Simulation summary

tetragonal NaLi2N (I-4m2, tetragonal) | DFT (PBEsol) | heat of formation: -0.20 eV atom⁻¹
monoclinic CdHgBi2As2 (Pm, monoclinic) | PET-OMat-S (machine-learned potential) | polycrystalline shear modulus in the Voigt-Reuss-Hill approximation: 10.81 GPa | Hill-averaged Young's modulus: 29.19 GPa | νH: 0.350 | longitudinal acoustic velocity (polycrystalline average): 2.341 km s⁻¹ | shear sound speed (polycrystalline): 1.125 km s⁻¹ | Debye temperature derived from elastic moduli: 123.2 K
trigonal TlCdSbCl6 (P312, trigonal) | DFT (PBEsol) | volume: 30.8 A^3/atom
InAl5P6 (R3) | GFN1-xTB (tight binding) | polycrystalline shear modulus in the Voigt-Reuss-Hill approximation: 33.06 GPa | Hill-averaged Young's modulus: 85.54 GPa | elastic constant C11: 116.9 GPa | elastic constant C12: 50.63 GPa | elastic constant C13: 37.23 GPa | elastic constant C33: 138.0 GPa
tetragonal Fe6InSi (P4/mmm, tetragonal) | r2SCAN meta-GGA (remark: doubtful: it relaxed to a cell whose proportions differ from the given one's by over 8%) | volume: 12.7 A^3/atom
rhombohedral BaCaPI (R3m, rhombohedral) | r2SCAN meta-GGA | lowest q = 0 optical phonon frequency ν_opt (minus sign if imaginary): 58.26 cm-1 | κl,avg (300 K): 1.810 W m⁻¹ K⁻¹ | κph(300 K) perpendicular to the c axis: 2.113 W m⁻¹ K⁻¹ | phonon thermal conductivity along the c-axis at 300 K: 1.206 W m⁻¹ K⁻¹ | direction-averaged lattice contribution to the thermal conductivity at 300 K with every element isotopically pure: 1.816 W m⁻¹ K⁻¹
rhombohedral CaAuZn2 (R3m, rhombohedral) | DFT (PBEsol) | elastic constant C13: 22.80 GPa | elastic constant C33: 56.31 GPa | elastic constant C44: 15.25 GPa | orientationally averaged unscreened plasma frequency: 6.412 eV | free-carrier plasma energy in the ab plane: 7.050 eV | ħω_p,c: 4.890 eV
tetragonal Y3ZrSn2 (P-4m2, tetragonal) | HSE06 hybrid DFT | mean density of states in a window of roughly ±0.2 eV centred on EF: 0.688 states/eV per atom
ScWN3 (Ama2) | DFT (PBEsol) | bulk modulus B: 141 GPa
WC-type TaC (P-6m2), +1.12% shear strain between [11-20] and [1-100] | HSE06 hybrid DFT | lowest q = 0 optical phonon frequency ν_opt (minus sign if imaginary): 504.5 cm-1
cubic AgTl2AlF6 (Fm-3m, cubic) | DD-RSH-CAM | theoretical direct band gap: 7.015 eV
triclinic MgZnSi2Sb3P (P1, triclinic), -1.6% uniaxial strain along [001] | DD-r2SCANH | theoretical band gap Eg: 1.19 eV
CaAlF6 (Fm-3m), +1.5% uniaxial strain along [111] | TPSS | mean density of states in a window of roughly ±0.2 eV centred on EF: 1.417 states/eV per atom
orthorhombic Bi2S2Se (Pnnm, orthorhombic) | mBEEF (remark: doubtful) | CBM effective mass: 0.18 m_e
tetragonal SrNi2Si2 (I4/mmm, tetragonal), -3.6% biaxial strain in the (001) plane | HSE12s (remark: without LO-TO splitting) | ω_max(Γ): 373 cm-1
trigonal Ta2NbWC2 (P3m1, trigonal) | DFT (PBEsol) | lowest q = 0 optical phonon frequency ν_opt (minus sign if imaginary): 75.89 cm-1 | phonon-limited in-plane resistivity ρab at 300 K: 17.86 μΩ cm | phonon resistivity ρph parallel to c at T = 300 K: 15.31 μΩ cm | e-ph coupling constant: 0.336 | average distance an electron travels between collisions at 300 K: 9.411 nm